* InGaZnO4 in P2/m, N on O's site next to N on O's site, Ga and Zn ordered in rows, charge +1, Ci but nearly C2h symmetry, atom: the other of the defect's two N, with 1 N, 1 Ga and 2 Zn as neighbours: r2SCAN meta-GGA (remark: the defect has a further local mode, which wasn't calculated) largest eigenvalue of the on-site force-constant matrix (all other atoms held fixed) 32.0 eV/Å², on-site force constant along the intermediate principal axis (all other atoms fixed) 20.9 eV/Å², on-site IFC (softest axis, other atoms fixed) 6.40 eV/Å²
* beta-Si3N4 in P63/m, Si on N's site next to Ti on Si's site, charge +3, Cs symmetry, atom: the defect's Si, with 4 N and 1 Si as neighbours: r2SCAN meta-GGA largest eigenvalue of the on-site force-constant matrix (all other atoms held fixed) 51.2 eV/Å², on-site force constant along the intermediate principal axis (all other atoms fixed) 34.5 eV/Å², on-site IFC (softest axis, other atoms fixed) 21.0 eV/Å²
* 4H-SiC, H at an interstitial site complexed with C-site N, 4H polytype, charge 0, Cs symmetry, atom: the defect's N, with 4 Si and 1 H as neighbours: r2SCAN meta-GGA largest eigenvalue of the on-site force-constant matrix (all other atoms held fixed) 22.2 eV/Å², on-site force constant along the intermediate principal axis (all other atoms fixed) 21.9 eV/Å², on-site IFC (softest axis, other atoms fixed) 15.9 eV/Å²
* sinoite (Si2N2O), O vacancy complexed with N-site C, charge 0, C1 symmetry, atom: the defect's C, with 3 Si as neighbours: r2SCAN meta-GGA largest eigenvalue of the on-site force-constant matrix (all other atoms held fixed) 34.0 eV/Å², on-site force constant along the intermediate principal axis (all other atoms fixed) 33.2 eV/Å², on-site IFC (softest axis, other atoms fixed) 7.72 eV/Å²
* ZnO, O-site N complexed with O-site F, charge 0, Cs symmetry, atom: the defect's N, with 4 Zn as neighbours: r2SCAN meta-GGA largest eigenvalue of the on-site force-constant matrix (all other atoms held fixed) 21.8 eV/Å², on-site force constant along the intermediate principal axis (all other atoms fixed) 19.2 eV/Å², on-site IFC (softest axis, other atoms fixed) 14.5 eV/Å²
* GaAs, As-site Si complexed with As-site S, charge 0, Cs symmetry, atom: the defect's Si, with 4 Ga as neighbours: r2SCAN meta-GGA largest eigenvalue of the on-site force-constant matrix (all other atoms held fixed) 13.4 eV/Å², on-site force constant along the intermediate principal axis (all other atoms fixed) 13.4 eV/Å², on-site IFC (softest axis, other atoms fixed) 12.1 eV/Å²
* GaN, H at an interstitial site complexed with Ga-site Fe, charge +1, C3v symmetry, atom: the defect's H, with 1 N and 1 Fe as neighbours: r2SCAN meta-GGA largest eigenvalue of the on-site force-constant matrix (all other atoms held fixed) 41.3 eV/Å², on-site force constant along the intermediate principal axis (all other atoms fixed) 2.10 eV/Å², on-site IFC (softest axis, other atoms fixed) 2.03 eV/Å², harmonic zero-point energy difference (H minus D) 85 meV
* alpha-quartz SiO2, Si vacancy complexed with O-site F, charge +1, C1 symmetry, atom: the defect's O, with 1 O and 1 Si as neighbours: r2SCAN meta-GGA (remark: further local modes may be missing) largest eigenvalue of the on-site force-constant matrix (all other atoms held fixed) 33.3 eV/Å², on-site force constant along the intermediate principal axis (all other atoms fixed) 19.8 eV/Å², on-site IFC (softest axis, other atoms fixed) 7.20 eV/Å²
* beta-Ga2O3 in C2/m, C on O's site next to interstitial H, charge -1, at a 3-fold site of O, Cs symmetry, atom: the defect's C, with 1 H and 3 Ga as neighbours: r2SCAN meta-GGA largest eigenvalue of the on-site force-constant matrix (all other atoms held fixed) 42.1 eV/Å², on-site force constant along the intermediate principal axis (all other atoms fixed) 31.3 eV/Å², on-site IFC (softest axis, other atoms fixed) 21.3 eV/Å²
* diamond cubic Si in Fd-3m, B on Si's site next to interstitial Mn, charge +1, C3v symmetry, atom: the defect's B, with 4 Si and 1 Mn as neighbours: r2SCAN meta-GGA largest eigenvalue of the on-site force-constant matrix (all other atoms held fixed) 15.6 eV/Å², on-site force constant along the intermediate principal axis (all other atoms fixed) 8.66 eV/Å², on-site IFC (softest axis, other atoms fixed) 8.53 eV/Å²
* MgO, H at an interstitial site complexed with the O vacancy, charge +1, Oh symmetry, atom: the defect's H, with 6 Mg as neighbours: r2SCAN meta-GGA (remark: the H fills the vacancy) largest eigenvalue of the on-site force-constant matrix (all other atoms held fixed) 3.64 eV/Å², on-site force constant along the intermediate principal axis (all other atoms fixed) 3.62 eV/Å², on-site IFC (softest axis, other atoms fixed) 3.57 eV/Å², harmonic zero-point energy difference (H minus D) 53 meV
* α-Al2O3 in R-3c, C on O's site next to interstitial H, charge -1, C1 symmetry, atom: the defect's H, with 1 C and 1 Al as neighbours: r2SCAN meta-GGA largest eigenvalue of the on-site force-constant matrix (all other atoms held fixed) 35.6 eV/Å², on-site force constant along the intermediate principal axis (all other atoms fixed) 4.84 eV/Å², on-site IFC (softest axis, other atoms fixed) 2.53 eV/Å², harmonic zero-point energy difference (H minus D) 90 meV
* AlN, H at an interstitial site complexed with N-site O, charge 0, Cs symmetry, atom: the defect's H, with 3 Al as neighbours: r2SCAN meta-GGA largest eigenvalue of the on-site force-constant matrix (all other atoms held fixed) 13.8 eV/Å², on-site force constant along the intermediate principal axis (all other atoms fixed) 8.35 eV/Å², on-site IFC (softest axis, other atoms fixed) 5.89 eV/Å², harmonic zero-point energy difference (H minus D) 84 meV
* monoclinic HfO2, N at an interstitial site complexed with Hf-site Nb, charge 0, at a 3-fold site of O, C1 symmetry, atom: the defect's N, with 1 O, 1 Nb and 2 Hf as neighbours: r2SCAN meta-GGA (remark: the structure may be metastable in r2SCAN) largest eigenvalue of the on-site force-constant matrix (all other atoms held fixed) 32.6 eV/Å², on-site force constant along the intermediate principal axis (all other atoms fixed) 16.7 eV/Å², on-site IFC (softest axis, other atoms fixed) 9.20 eV/Å²
* Ge, P on a lattice site complexed with N on a lattice site, at the measured lattice, charge 0, C3v symmetry, atom: the defect's N, with 3 Ge as neighbours: r2SCAN meta-GGA largest eigenvalue of the on-site force-constant matrix (all other atoms held fixed) 15.9 eV/Å², on-site force constant along the intermediate principal axis (all other atoms fixed) 15.8 eV/Å², on-site IFC (softest axis, other atoms fixed) 2.78 eV/Å²
* cubic BN in F-43m, interstitial N, charge -1, D2d symmetry, atom: the defect's N, with 1 N and 2 B as neighbours: r2SCAN meta-GGA largest eigenvalue of the on-site force-constant matrix (all other atoms held fixed) 84.6 eV/Å², on-site force constant along the intermediate principal axis (all other atoms fixed) 70.9 eV/Å², on-site IFC (softest axis, other atoms fixed) 12.9 eV/Å²
* zincblende SiGe in F-43m, C at an interstitial site, an ordered alloy, charge -1, Cs symmetry, atom: the defect's C, with 2 Si and 1 Ge as neighbours: r2SCAN meta-GGA largest eigenvalue of the on-site force-constant matrix (all other atoms held fixed) 39.0 eV/Å², on-site force constant along the intermediate principal axis (all other atoms fixed) 20.7 eV/Å², on-site IFC (softest axis, other atoms fixed) 1.30 eV/Å²
* monoclinic ZrHfO4 in Pc, H at an interstitial site complexed with the Zr vacancy, polar orthorhombic phase, Hf and Zr in alternate (001) planes, charge -3, C1 symmetry, atom: the defect's H, with 1 O as neighbours: r2SCAN meta-GGA largest eigenvalue of the on-site force-constant matrix (all other atoms held fixed) 48.2 eV/Å², on-site force constant along the intermediate principal axis (all other atoms fixed) 2.39 eV/Å², on-site IFC (softest axis, other atoms fixed) 0.72 eV/Å², harmonic zero-point energy difference (H minus D) 85 meV
* C in Fd-3m, N on C's site next to S on C's site, charge +1, C3v symmetry, atom: the defect's S, with 3 C as neighbours: r2SCAN meta-GGA largest eigenvalue of the on-site force-constant matrix (all other atoms held fixed) 49.0 eV/Å², on-site force constant along the intermediate principal axis (all other atoms fixed) 47.8 eV/Å², on-site IFC (softest axis, other atoms fixed) 35.4 eV/Å²
* hafnon (HfSiO4), H at an interstitial site complexed with O-site F, charge 0, C1 symmetry, atom: the defect's H, with 1 Si as neighbours: r2SCAN meta-GGA largest eigenvalue of the on-site force-constant matrix (all other atoms held fixed) 20.0 eV/Å², on-site force constant along the intermediate principal axis (all other atoms fixed) 6.90 eV/Å², on-site IFC (softest axis, other atoms fixed) 2.02 eV/Å², harmonic zero-point energy difference (H minus D) 78 meV
* ZnSe, H at an interstitial site complexed with Se-site N, charge 0, C3v symmetry, atom: the defect's N, with 1 H and 3 Zn as neighbours: r2SCAN meta-GGA largest eigenvalue of the on-site force-constant matrix (all other atoms held fixed) 43.4 eV/Å², on-site force constant along the intermediate principal axis (all other atoms fixed) 14.5 eV/Å², on-site IFC (softest axis, other atoms fixed) 14.5 eV/Å²
* CdTe, H at an interstitial site complexed with Te-site As, charge 0, C3v symmetry, atom: the defect's H, with 1 As and 1 Cd as neighbours: r2SCAN meta-GGA largest eigenvalue of the on-site force-constant matrix (all other atoms held fixed) 15.6 eV/Å², on-site force constant along the intermediate principal axis (all other atoms fixed) 0.66 eV/Å², on-site IFC (softest axis, other atoms fixed) 0.65 eV/Å², harmonic zero-point energy difference (H minus D) 52 meV